Simulation summary

When SrSc2O4 (Pnma) is measured, the density is 4.59 g/cm³.
Q: What does DFT-r2SCAN give for CaFe2O4-type strontium scandate?
A: The calculated density is 4.60 g/cm^3, the decomposition energy (negative if stable) is -42 meV/atom and the cohesive energy is 6.68 eV per atom.

Task: estimate the DFT-r2SCAN result for MgNi<sub>3</sub>Fe<sub>5</sub>Cr<sub>3</sub>O<sub>16</sub> (space group R3m).
Answer: calculated density 5.18 g/cm^3, decomposition energy (negative if stable) 22 meV/atom and cohesive energy 5.28 eV per atom

Q: What does DFT-r2SCAN give for Y2ZnGeO6 (space group Pca21)?
A: The calculated density is 5.43 g/cm^3, the decomposition energy (negative if stable) is 28 meV/atom and the cohesive energy is 5.90 eV per atom.

Task: estimate the DFT-r2SCAN result for CuSc2O4 (space group P2/c).
Answer: calculated density 4.05 g/cm^3, decomposition energy (negative if stable) 139 meV/atom and cohesive energy 6.17 eV per atom

Task: estimate the DFT-r2SCAN result for MnCr<sub>2</sub>VTe<sub>6</sub> (space group P-31c).
Answer: calculated density 6.23 g/cm^3, decomposition energy (negative if stable) 23 meV/atom, cohesive energy 3.35 eV per atom and density of states at the Fermi level 0.32 per eV per atom

Q: What does r²SCAN+rVV10 give for NbVS<sub>3</sub> (space group P2<sub>1</sub>/m)?
A: The calculated density is 4.56 g/cm^3, the decomposition energy (negative if stable) is 108 meV/atom, the cohesive energy is 5.45 eV per atom and the density of states at the Fermi level is 0.29 per eV per atom.

Task: estimate the DFT-r2SCAN result for FeRu<sub>2</sub> (space group Cmcm).
Answer: calculated density 11.02 g/cm^3, decomposition energy (negative if stable) 88 meV/atom, cohesive energy 5.66 eV per atom and density of states at the Fermi level 0.81 per eV per atom

As measured, FeMoO4 (β (MnMoO4 type, monoclinic), C2/m) has a density of 4.368 g/cm³ (X-ray density).
Q: What does r²SCAN+U give for iron(II) molybdate (space group C2/m)?
A: The calculated density is 4.75 g/cm^3 and the decomposition energy (negative if stable) is 35 meV/atom.